Simulation summary

Within PBEsol at r²SCAN's lattice, a C substitutional on As (CAs) in cubic aluminum arsenide (T_d configuration in charge state -1) is found to have a mean bond length d_C–Al from the defect C to its 4 nearest Al atoms (64-atom host supercell, 1×1×1 k-mesh) of 2.022 Å.